Ga2O3 with an amorphous structure, one Ar atom, at one cell's bottleneck, centred 2.05 Å from the nearest atom of the undisturbed glass, closest contact Ar to Ga 2.48 Å by r2SCAN on r2SCAN+rVV10 geometries (remark: not checked against measurements; a learned potential made the glass; bonds of the glass change; one of the path's saddles is unconfirmed, so the barrier may be too low; a lower path may be missing) => energy barrier for permeation from the gas phase to the highest saddle point on the most favourable path through the glass 4.33 eV, migration energy Em (deepest site to the peak of the lowest-barrier path across the glass) 3.28 eV
bond-switch-generated a-SiO2 of normal density, one Xe atom by r2SCAN on r2SCAN+rVV10 geometries (remark: not checked against measurements; the glass is a bond-switching model) => activation energy for permeation, from the gas phase to the top of the easiest path through the glass (median of 5 cells) 2.88 eV, median of ETS − E_min for diffusion over 5 cells (TS: highest point of the easiest path through the glass, min: lowest-energy site) 2.75 eV
MgSiO3 with an amorphous structure, one Ar atom by PBE0-D3(BJ) on r2SCAN+rVV10 geometries (remark: not checked against measurements; a learned potential made the glass; in some cells a lower path may be missing, or one of the path's saddles is unconfirmed, so the barrier may be too low) => activation energy for permeation, from the gas phase to the top of the easiest path through the glass (median of 5 cells) 3.38 eV, median of ETS − E_min for diffusion over 5 cells (TS: highest point of the easiest path through the glass, min: lowest-energy site) 2.75 eV
amorphous LaAlO3, one H2 molecule, at one cell's bottleneck, in a ring of 2 Al, 4 La and 6 O atoms, centred 1.61 Å from the nearest atom of the undisturbed glass, closest contact H to O 1.61 Å by r2SCAN+rVV10 (remark: not checked against measurements; a learned potential made the glass; bonds of the glass change; for the intact gas, which may also react with the glass) => energy barrier for permeation from the gas phase to the highest saddle point on the most favourable path through the glass 1.45 eV, migration energy Em (deepest site to the peak of the lowest-barrier path across the glass) 1.46 eV, zero-point energy correction to the permeation barrier 0.19 eV
Y2Si2O7 with an amorphous structure, one H2 molecule, at one cell's bottleneck, in a ring of 3 Y, 3 Si and 6 O atoms, centred 1.97 Å from the nearest atom of the undisturbed glass, closest contact H to O 1.90 Å by r2SCAN on r2SCAN+rVV10 geometries (remark: not checked against measurements; a learned potential made the glass) => energy barrier for permeation from the gas phase to the highest saddle point on the most favourable path through the glass 0.97 eV, migration energy Em (deepest site to the peak of the lowest-barrier path across the glass) 0.97 eV
Si-rich a-SiN:H with 13 at.% H (Si52N56H16 model), one H2 molecule, at one cell's bottleneck, in a ring of 7 Si and 5 N atoms, centred 1.3 Å from the nearest atom of the undisturbed glass, closest contact H to H 1.54 Å by r2SCAN+rVV10 (remark: not checked against measurements; the glass is a bond-switching model) => energy barrier for permeation from the gas phase to the highest saddle point on the most favourable path through the glass 2.58 eV, migration energy Em (deepest site to the peak of the lowest-barrier path across the glass) 2.73 eV, zero-point energy correction to the permeation barrier 0.19 eV
amorphous SiO_x network with stoichiometry x = 1.5 (represented by Si44O66), one HF molecule, at one cell's bottleneck, in a ring of 8 Si and 7 O atoms, centred 1.81 Å from the nearest atom of the undisturbed glass, closest contact H to O 1.68 Å by PBE0-D3(BJ) on r2SCAN+rVV10 geometries (remark: not checked against measurements; the glass is a bond-switching model) => energy barrier for permeation from the gas phase to the highest saddle point on the most favourable path through the glass 0.61 eV, migration energy Em (deepest site to the peak of the lowest-barrier path across the glass) 1.11 eV
WO3 with an amorphous structure, one H2 molecule by r2SCAN+rVV10 (remark: not checked against measurements; a learned potential made the glass; its cells are open ones, with large voids; in some cells a lower path may be missing, or the top is approximate, as no saddle converged) => activation energy for permeation, from the gas phase to the top of the easiest path through the glass (median of 3 cells) -0.05 eV, permeation barrier including zero-point energy, from the gas phase to the top of the easiest path through the glass (median over 3 cells) -0.02 eV